Computed values

Calculations on a (001) slab of SrRhAs in No. 198 (d_slab = 6.5 Å) with optB88-vdW (remark: doubtful: it includes the strain energy of another functional's geometry) yield a surface energy γ of 1.10 J/m2.
Calculations on a (001) slab of ordered Hf0.8Zr0.2C in No. 87 (d_slab = 9.2 Å) with HISS (remark: doubtful: it includes the strain energy of another functional's geometry) yield a surface energy γ of 1.92 J/m2.
Calculations on a (100) slab of Cu2ZnAl2 in No. 59 (d_slab = 8.1 Å) with TM (remark: doubtful: it includes the strain energy of another functional's geometry) yield a surface energy γ of 1.63 J/m2.
Calculations on a (10-10) slab of Sc6AgTe2 in No. 189 (d_slab = 20.2 Å) with r2SCAN yield a surface energy γ of 0.96 J/m2.
With HSE06, we obtain for the (010) surface of Sc3Cu in Immm (9.5 Å film) (remark: doubtful: it includes the strain energy of another functional's geometry) a surface energy γ of 1.20 J/m2.
Calculations on a (110) slab of TiRu2Ge in No. 225 (d_slab = 10.6 Å) with WC (remark: doubtful: it includes the strain energy of another functional's geometry) yield a surface energy γ of 2.44 J/m2.
With PET-MAD-S 1.6 (machine-learned potential), we obtain for a (010) slab of BeZnTe2 in No. 26 (d_slab = 7.1 Å) a surface energy γ of 0.36 J/m2.
Calculations on a (010) slab of ZrPtGe in No. 62 (d_slab = 7.9 Å) with HSE06 (remark: doubtful: it includes the strain energy of another functional's geometry) yield a surface energy γ of 2.25 J/m2.
Calculations on a (001) slab of Zr2Sn in No. 62 (d_slab = 9.1 Å) with LDA (remark: doubtful: it includes the strain energy of another functional's geometry) yield a surface energy γ of 2.01 J/m2.
Calculations on a (0001) slab of Pd3AuSn2Sb6 in No. 148 (d_slab = 11.3 Å) with PET-OMAD-S (machine-learned potential) yield a surface energy γ of 0.70 J/m2.
With r2SCAN+SOC, we obtain for a (010) slab of Pb3SnS4 in No. 12 (d_slab = 8.3 Å) (remark: doubtful: it includes the strain energy of another functional's geometry) a surface energy γ of 0.19 J/m2.
Calculations on a (110) slab of HfAuIn in No. 139 (d_slab = 7.2 Å) with PBEsol yield a surface energy γ of 1.26 J/m2.
Calculations on a (110) slab of SrAuBi in No. 216 (d_slab = 5.0 Å) with PBEsol yield a surface energy γ of 0.61 J/m2.
Calculations on a (100) slab of Ti2Al3 in No. 139 (d_slab = 7.0 Å) with EAM (force field) yield a surface energy γ of 1.23 J/m2.
With r2SCAN+rVV10+SOC, we obtain for the (010) surface of GaAl2N3 in Cc (14.1 Å film) (remark: doubtful: it includes the strain energy of another functional's geometry) a surface energy γ of 2.50 J/m2.
Calculations on a (10-10) slab of Y6FeSn2 in No. 189 (d_slab = 7.0 Å) with HSE06 (remark: doubtful: it includes the strain energy of another functional's geometry) yield a surface energy γ of 1.19 J/m2.